First-principles data

Task: estimate the r²SCAN+D3(BJ) result for a neutral Se antisite on the S site (Se<sub>S</sub>) (site 2 of 2) in ordered CdS<sub>0.6</sub>Se<sub>0.4</sub> (C2) (30-atom cell, from the pure elements).
Answer: formation energy 0.25 eV

Task: estimate the r²SCAN+D3(BJ)-ATM result for a neutral Nb vacancy (V<sub>Nb</sub>) in NbAlC (P4/nmm) (48-atom cell, from the pure elements) (remark: doubtful).
Answer: formation energy 3.38 eV

Task: estimate the PBEsol result for C substituting for N (next to 1 Mg and 3 Sc) in MgSc6SnN8 (P-42m) (1 in 16).
Answer: net spin moment of the cell 1 μB and largest spin moment on one atom 0.505 μB

Task: estimate the PBEsol result for the (110) surface plane of CrRu<sub>5</sub>Al<sub>4</sub> (P4/mmm) (4.2 Å film).
Answer: surface energy 2.66 J/m²

Q: What does HSE06 give for the (010) surface of LiTlZnSe2 (C2/m) (6.2 Å film)?
A: The ionization potential is 5.46 eV.

Task: estimate the PBEsol result for the (11-20) surface of Ir2Co3Ag (P3m1) (5.3 Å film).
Answer: mean distance to the nearest neighbour 2.414 Å, distance between the film's outermost nuclei 4.422 Å and shortest distance between two atoms 2.285 Å

Q: What does r²SCAN+rVV10 give for ordered CdS<sub>0.4</sub>Se<sub>0.6</sub> (C2)?
A: The calculated smallest direct gap is 1.188 eV.

Q: What does r2SCAN give for the (100) surface plane of BaCaPb (P4/nmm) (10.5 Å film)?
A: The mean distance to the nearest neighbour is 3.267 Å, the distance between the film's outermost nuclei is 8.104 Å and the shortest distance between two atoms is 3.114 Å.

Q: What does PBEsol give for a Br substitutional on O (Br<sub>O</sub>) (4-fold site) in orthorhombic YVO<sub>3</sub> (1 in 24)?
A: The density of states within about 0.4 eV of the Fermi level is 0.456 states/eV per atom, the spin polarisation near the Fermi level is 96.73 %, the net spin moment of the cell is 17 μB and the largest spin moment on one atom is 1.608 μB.

Q: What does HSE06 give for a film with its surfaces parallel to the (0001) planes of Ti<sub>4</sub>In<sub>3</sub> (about 12 Å thick ({0001} on the underlying hexagonal axes), with Zn for the outermost In)?
A: The density of states within about 0.2 eV of the Fermi level is 0.522 states/eV per atom.

Task: estimate the r2SCAN result for Sc<sub>6</sub>Mn<sub>3</sub>Al<sub>2</sub>GaC<sub>3</sub> (C2/m).
Answer: mean distance from Ga to its 12 nearest neighbours 3.016 Å and mean distance from Al to its 12 nearest neighbours 3.025 Å

Task: estimate the HSE06 result for the (110) surface plane of Ir<sub>2</sub>CoZn (P4mm) (7.6 Å film).
Answer: net magnetic moment 0.68 μB per atom